First-principles data

columbite titanium dioxide | r²SCANh | computed direct gap Eg,dir 3.869 eV; vs experimental value: TiO2 (anatase, I41/amd): smallest direct gap 3.5 eV
Y₃InN₄ (space group No. 166), ε_[0001] = -0.8%, uniaxial | DFT (PBEsol) | computed direct gap Eg,dir 1.413 eV
GeWO5 (space group I4mm), on the lattice of NbWO5 | DFT (PBE) | computed direct gap Eg,dir 1.059 eV
As₂S₃ (arsenic trisulfide), 2D slab, +1% in-plane uniaxial strain perpendicular to the shortest lattice vector | SCAN | computed direct gap Eg,dir 2.439 eV